Simulation summary

polar orthorhombic Hf$_{0.5}$Zr$_{0.5}$O$_2$ (space group 29) with cation-site Mn at 6.25% and compensating O vacancies on 3.12% of the O sublattice, at zero stress, one Hf$_{15}$Zr$_{15}$Mn$_2$O$_{62}$ SQS realization, spatially uniform switching, roles of polar and spacer layers exchanged | r2SCAN+rVV10 | mean travel of the anions relative to the cations 0.531 Å | effective charge of an anion over its travel -1.97 e
an isolated pair of neutral Cl atoms, lowest electronic state found, relative to the separate atoms | scalar-relativistic CCSD(T) (remark: not checked against measurements) | interaction energy (0.35 Å apart) 1824.0 eV | interaction energy (0.4 Å apart) 1291.8 eV | interaction energy (0.45 Å apart) 939.9 eV | interaction energy (0.5 Å apart) 704.3 eV | interaction energy (0.6 Å apart) 427.0 eV | interaction energy (0.7 Å apart) 279.9 eV
polar orthorhombic ZrO$_2$ (space group 29) with cation-site Sr at 6.25% and compensating O vacancies on 3.12% of the O sublattice, biaxially strained (0%) (001) film, one Zr$_{30}$Sr$_2$O$_{62}$ special quasi-random supercell, monodomain state, direction 1 the long axis and direction 3 the polar axis, with P measured from fluorite | PBEsol (remark: not checked against measurements) | piezoelectric constant e33 -1.45 C/m² | piezoelectric constant e31 -1.11 C/m² | piezoelectric constant e32 -1.95 C/m² | piezoelectric constant e15 -0.29 C/m² | piezoelectric constant e24 0.61 C/m²
gas-phase reaction e + SeOBr$_2$ → SeBr$_2$ + O⁺ + 2e | ωB97M-V//ωB97X-D3(BJ) (remark: not checked against measurements) | thermochemical threshold energy at 0 K 17.17 eV
a 4-atom Cu cluster on Mo(110), lowest form found, unreacted with the surface | PBEsol (remark: the same calculation in r2SCAN+rVV10 missed its lab check) | binding energy per atom against isolated adatoms (positive if bound) 0.26 eV | energy to detach one atom as an isolated adatom 0.45 eV | energy per atom relative to the bulk metal 0.07 eV | binding energy per atom against free atoms (positive if bound) 4.00 eV | energy to split into adsorbed clusters of 2 and 2 atoms 0.51 eV
fourth transition state in the aqueous cleavage of the Si-O bond of Si(CH2Cl)(OH)2-OSiH3 (a cluster model of a low-k film or a silane's monolayer) by HF with H3O⁺, 3 further explicit waters, etchant at 1 mol/L, its parts already together, associative path; at this point: Si-O breaks | ωB97M-V/SMD//B3LYP-D4 (remark: the vibrations don't confirm a saddle) | Si-O Wiberg bond order (bond to the leaving group) 0.11 | intrinsic atomic orbital charge on the central Si 1.89 e | intrinsic atomic orbital charge on the leaving O -0.89 e
(2×1)-reconstructed Si$_{0.5}$Ge$_{0.5}$(100) surface with each dimer atom terminated by one chlorine atom, etch step (*Ge)2SiCl2 + HCl(g) → (*Ge)SiCl3 + *GeH (HCl breaking the Si-Ge back bond; once the site has reacted with 1 Cl2), site: Si, initial bonds: Cl 2.03 Å, Cl 2.09 Å, Ge 2.37 Å, Ge 2.43 Å, bond broken: 2.37 Å, cell area: 1.22 nm² | HSE06-D3(BJ)//r2SCAN+rVV10 (remark: not checked against measurements; includes the strain of a crowded layer; one random arrangement of the alloy; other bonds change too) | reaction energy (from the separated reactants to the product) 0.13 eV
GaAl$_7$N$_8$ (Cm), point defect $\mathrm{Pt_{Al}}$, ordered compound, not a random alloy, Wyckoff site 2a, 4 × N at d$_{avg}$ = 1.90 Å | r2SCAN | Bader charge of the Pt atom (defect charge +3) 1.19 e | Bader charge of the Pt atom (defect charge +2) 1.03 e | Bader charge of the Pt atom (defect charge +1) 0.85 e | Bader charge of the Pt atom (defect charge 0) 0.64 e | Bader charge of the Pt atom (defect charge -1) 0.30 e | Bader charge of the Pt atom (defect charge -2) -0.12 e
N adatom on a freestanding 2H-WS$_2$ monolayer | dielectric-dependent range-separated hybrid r2SCAN (remark: the same atoms are lower as another defect; such values missed their lab check) | transition level above valence band (+1/0) 0.52 eV | transition level below conduction band (+1/0) 2.40 eV | transition level relative to the vacuum level (+1/0) -5.91 eV | transition level above valence band (0/-1) 1.87 eV | transition level below conduction band (0/-1) 1.06 eV | transition level relative to the vacuum level (0/-1) -4.56 eV
gaseous RhMeF⁺, triplet, cation of: fluoro(methyl)rhodium | ωB97X-D3(BJ) | zero-point energy 1.009 eV | lowest harmonic wavenumber 127 cm-1 | highest harmonic wavenumber 3214 cm-1
cleavage of the Ge–O bond by H$_3$PO$_4$ in water for the GeCl(OH)$_2$-OGeH$_3$ cluster model of GeO$_2$, explicit solvation by 3 further H2O, 1 mol dm⁻³ etchant, by an associative mechanism | ωB97M-V/SMD//B3LYP-D4 (remark: this method missed its lab check) | electronic energy of the product complex relative to the separated reactants -36.0 kJ/mol
gas-phase reaction HF + cyclo[CH2SiH2CH2SiH2] → CH3SiH2CH2SiH2F, second reactant: a molecular model of a carbosilane ring of two Si; surface modeled: a low-k organosilicate | ωB97M-V//ωB97X-D3(BJ) (remark: not checked against measurements) | reaction enthalpy at 298 K -215.9 kJ/mol | Gibbs energy of reaction at 100 °C and 1 bar -175.8 kJ/mol | Gibbs energy of reaction at 200 °C and 1 bar -164.3 kJ/mol | Gibbs energy of reaction at 300 °C and 1 bar -152.6 kJ/mol | Gibbs energy of reaction at 400 °C and 1 bar -140.9 kJ/mol
hydroxylated (101) surface of α-cristobalite SiO$_2$, 4.9 OH nm⁻², all single silanols, reaction O-BCl2* + H2O → O-BCl(OH)* + HCl (co-reactant's ligand exchange; following O-H* + BCl3 → O-BCl2* + HCl; the grafted B is bonded to one O of the surface), A = 1.63 nm² per surface cell | transition-state theory on ωB97M-V//r2SCAN+rVV10 (remark: r2SCAN+rVV10 missed its lab check on barriers) | log10 of the rate of crossing the barrier in s⁻¹ (from the gas at 1 Torr, per free site, 200 °C) 4.3 | log10 of the rate of crossing the barrier in s⁻¹ (from the gas at 1 Torr, per free site, 300 °C) 3.6 | log10 of the rate of crossing the barrier in s⁻¹ (from the gas at 1 Torr, per free site, 400 °C) 3.1 | log10 of the rate constant of crossing the barrier in s⁻¹ (from the adsorbed state, 100 °C) 6.0 | log10 of the rate constant of crossing the barrier in s⁻¹ (from the adsorbed state, 200 °C) 7.3 | log10 of the rate constant of crossing the barrier in s⁻¹ (from the adsorbed state, 300 °C) 8.2
amorphous InGaZnO4, O atom (bonded to 1 In, 1 Ga and 2 Zn; 3.01 Å from the defect) at an O vacancy (charge 0; the missing O was bonded to 1 In and 2 Ga; nearest metals Ga at 1.6 Å, Ga at 1.8 Å, In at 2.3 Å, Zn at 2.9 Å and Zn at 3.0 Å) | LAK on r2SCAN geometries (remark: such values missed their lab check; a learned potential made the glass) | quadrupole coupling C_Q of ¹⁷O -1.40 MHz
gas-phase reaction Te(NHtBu)2 → Te(NH2)(NHtBu) + Me2C=CH2 | transition-state theory on r2SCAN-D4//PBE0-D3(BJ) (remark: not checked against measurements) | log10 of the high-pressure rate constant in s⁻¹ (200 °C) -12.8 | log10 of the high-pressure rate constant in s⁻¹ (300 °C) -8.2 | log10 of the high-pressure rate constant in s⁻¹ (400 °C) -5.0
Si(100)-(2×1) with two H per dimer, one on each dimer atom, reaction Si2H6 → SiH2(SiH3)* + H* (opening one of the surface's Si-Si bonds), A = 1.18 nm² per cell | ωB97M-V//r2SCAN+rVV10 with a CCSD(T) cluster correction (remark: r2SCAN+rVV10 missed its lab check on barriers) | transition-state energy (relative to the separated reactants) 2.04 eV